Simulation summary

At the PBEsol level, tetragonal PtRuCaSi2 in I-4m2, no. 119 shows a volume of 17 Å³/atom.